Simulation summary

clean rutile SnO2(110) surface, recoil ejection of O from the surface, outermost O atom held by 2 O-Sn bonds to the surface, recoil direction 50° from the outward normal with random open azimuth, 1.29 nm² cell, 0 K / r2SCAN (remark: not checked against measurements; not converged with the k-mesh) / frozen-atom removal energy (to take neutral O far away with every atom frozen) 5.53 eV
bare NiSi(010), in the setting Pnma, whose b is the shortest axis, recoil ejection of Ni from the surface, kick along the outward normal to Ni, 3 Ni-Ni and 4 Ni-Si bonds to the surface, 0.03 Å below the highest atom, 1.13 nm² cell at 0 K / PBEsol on r2SCAN geometries (remark: not checked against measurements) / frozen-atom removal energy (to take neutral Ni far away with every atom frozen) 6.79 eV